Q: What does evGW@r2SCAN give for SiSSe (Ima2, orthorhombic) (2 GPa)?
A: The theoretical band gap is 4.02 eV.